Calculated properties

[r2SCAN] Ba2Sn0.5Zr0.5O4 (I4/mmm, #139), random alloy: average first-neighbour Sn–O interatomic distance = 2.08 Å, average first-neighbour Zr–O interatomic distance = 2.10 Å
[r2SCAN] MgAl0.5Rh1.5O4 (Fd-3m, #227), random alloy: average first-neighbour Al–O interatomic distance = 1.93 Å, average first-neighbour Rh–O interatomic distance = 2.05 Å
[r2SCAN+rVV10] Pb0.933Ge0.067Se (Fm-3m, #225), random alloy: average first-neighbour Pb–Se interatomic distance = 3.07 Å, average first-neighbour Ge–Se interatomic distance = 2.97 Å
[r2SCAN+U] Sr3V1.75Ti0.25O7 (I4/mmm), random alloy: average first-neighbour V–O interatomic distance = 1.94 Å, average first-neighbour Ti–O interatomic distance = 1.96 Å